Computed values

* bare (110) face of RuAl, Ga atom (in CH3Ga; bonded to C, and to 2 Ru of the surface) of reacted GaMe3 (split into CH3Ga (on Ru), CH3 (on Ru) and CH3 (on Al and Ru)), adsorbed at a surface density of 1.00 × 10¹⁴ per cm²: r²SCAN+rVV10 (remark: other products may be lower) bond length Ga-C 1.95 Å, shortest bond length Ga-Ru (to the surface) 2.42 Å, longest bond length Ga-Ru (to the surface) 2.47 Å, height above the adsorbate-free surface's top heavy atom 2.0 Å
* amorphous HfO2 with 6.7 OH per nm², Ga atom (bonded to 3 C, and to O of the surface) of intact adsorbed GaEt3, coverage 0.84 per nm²: r²SCAN+rVV10 (remark: one small patch, and a learned potential made the glass) bond length Ga-C 2.00 Å, bond length Ga-O (to the surface) 2.07 Å, height above the adsorbate-free surface's top heavy atom 0.4 Å
* gaseous trimethylgallium (GaMe3), Ga atom (bonded to 3 C), molecule in isolation: r²SCAN+rVV10 bond length Ga-C 1.96 Å